Simulation summary

Calculations on interstitial carbon close to the interface of SiO2 with the (11-20) face of 4H-SiC (0.9 Å into the amorphous SiO2 from interface 1, bonded to 1 C + 2 Si at charge +2, bonded to 1 C + 2 Si at charge -2) with TASK (remark: one site in one model; includes a wider rearrangement of the stack; the defect moves or rebonds away from this site; the same calculation in HSE06 missed its lab check) yield a thermodynamic transition level ε(0/-1) relative to the 4H-SiC valence band maximum of 2.05 eV.